Calculated properties

1. Th7CeO16 [Fm-3m]: hybrid DFT (HSE06) formation energy -3.96 eV/atom
2. GaLiP2S6 [R3]: DFT (r2SCAN) formation energy -0.63 eV/atom
3. Ca7Si16O39 [P-3]: DFT (r2SCAN) formation energy -3.09 eV/atom
4. V4GaNaK4O14 [P-4]: r2SCAN+U formation energy -2.39 eV/atom
5. molybdenum [P6_3/mmc]: DFT (r2SCAN) formation energy 0.50 eV/atom
6. Al2GaMoNb4 [Fmmm]: DFT (r2SCAN) formation energy -0.33 eV/atom
7. La2NiTe6 [Amm2]: DFT (r2SCAN) formation energy -1.08 eV/atom
8. Mn4AsTe2 [I4/mmm]: DFT (r2SCAN) formation energy -0.45 eV/atom
9. AlNaGe3 [Pnma]: HSE06+D3 formation energy -0.08 eV/atom
10. PbPTe3 [R-3]: HSE06+D3 formation energy -0.08 eV/atom
11. Rh3CrCo2S8 [R-3m]: r2SCAN+rVV10 formation energy -0.69 eV/atom
12. ordered Hf0.5Zr0.5O2 [P-1]: DFT (r2SCAN) formation energy -3.77 eV/atom